Calculated properties

r2SCAN predicts that Ca2TaN3 (C2/m) has a density ρ of 6.53 g/cc and a cohesive energy of 5.87 eV atom⁻¹.

HSE06 predicts that CaYbZnBiAs (Cmc2₁, #36) has a formation enthalpy of -0.89 eV atom⁻¹.

HSE06 predicts that lithium gold nitride (Li₁₀AuN₃) (P6̄m2, #187) has a calculated bandgap of 0.79 eV.

HSE06 gives BeCO3 (Ama2) a calculated smallest direct gap of 8.01 eV.

r2SCAN predicts that the Sr-Mg-Hg compound SrMgHg₂ (Fm3̄m, #225) has a density ρ of 8.20 g/cc, a decomposition energy ΔE_d (compound minus competing phases) of 42 meV per atom, a cohesive energy of 1.53 eV atom⁻¹ and a total density of states (TDOS) at E_F of 0.56 per eV per atom.

r2SCAN gives ordered IrGe₀.₅Si₀.₅ (Pmc2₁, #26) a logarithmic moment ω_log of the Eliashberg spectral function at the r2SCAN level of 3.3 meV, a clean-limit London penetration depth (r2SCAN) of 72 nm, a clean-limit coherence length (r2SCAN) of 21 nm, a spread of SC gap Δ(k) over the FS, r2SCAN of 69 % and a r2SCAN-calculated λ × mean-squared phonon energy of 271 meV².

r2SCAN predicts that SrRh2P2 (I4/mmm) (no spin) has a cell volume per atom of 18.5 A^3/atom.

r²SCAN+rVV10 predicts that silver sulfide (Ag₂S) (Cmcm, #63) has a total magnetic moment per atom of 0.00 μ_B/atom.

PBEsol gives the Mg-Cu-Al compound MgCuAl (Imma, #74) a total magnetic moment per atom of 0.00 μ_B/atom.

HSE06 predicts that ThNF (P4/nmm, #129) has a formation enthalpy of -2.99 eV atom⁻¹.

r²SCAN, of the electrons alone, at long wavelengths predicts that NaGaGeO4 (I-4) has a n of 1.658 and an optical birefringence of 0.014.

Slack's formula on r²SCAN's elastic constants predicts that CsZn₂(BO₃)F₂ (R32, #155) has a lattice thermal conductivity estimated with the Slack equation at 300 K of 1.1 W/(m K).